Formula & Space group & System & Theory & Strong-absorption onset (α = 10 μm⁻¹) [eV] & Reflectivity R(λ = 589 nm) [%] & Refractive index at 589 nm & k at 589 nm & Refractive index at 193 nm & k at 193 nm & lab value \\
\hline
Ruddlesden-Popper Ba2ZrO4 & I4/mmm & - & LAK & 4.689 & 12.34 & 2.083 & 0.000 & 2.192 & 1.008 & - \\
orthorhombic Cu2CdSiTe4 & Fmm2 & - & HSE & 2.256 & 29.69 & 3.362 & 0.316 & 1.967 & 1.981 & - \\
tetragonal NaHS & P4/nmm & - & LC-ωPBE & 9.739 & 4.269 & 1.521 & 0.000 & 1.623 & 0.000 & - \\
cubic double perovskite Sr2AlTaO6 & - & -1% uniaxial strain along [110] & TASK & 5.449 & 10.45 & 1.956 & 0.000 & 2.079 & 1.474 & - \\
tetragonal KCuC2 & P4/mmm & - & r²SCAN & 2.229 & 21.05 & 2.692 & 0.087 & 1.494 & 0.343 & - \\
BaZrPbO5 & C2/c & - & GGA-PBEsol & 2.175 & 23.25 & 2.804 & 0.377 & 1.806 & 0.916 & - \\
orthorhombic CdTiO3 & Pnma & -0.8% uniaxial strain along [001] & r²SCAN & 3.032 & 21.50 & 2.729 & 0.000 & 1.837 & 1.145 & - \\
K2CdGeSe4 & I-4 & - & MS-B86bl & 2.723 & 20.09 & 2.624 & 0.032 & 1.970 & 1.597 & - \\
Pd2PtCd2O8 & C2/m & - & HSE12 & 3.518 & 19.57 & 2.586 & 0.000 & 2.537 & 1.699 & - \\
Ca3N2 & P63/mmc & - & DSH & 3.218 & 16.29 & 2.353 & 0.000 & 1.234 & 0.792 & - \\
Al4CO4 & Cmc21 & -1% uniaxial strain along [100] & HSE & 6.397 & 7.187 & 1.732 & 0.000 & 2.091 & 0.155 & unstrained Al4CO4 (orthorhombic): refractive index = 2.01 (at 589 nm, greatest principal value) \\
monoclinic In4S2Se3Te & Pm & at 4.5 GPa & HSE06+D3(BJ) & 2.241 & 30.76 & 3.440 & 0.397 & 2.060 & 2.165 & - \\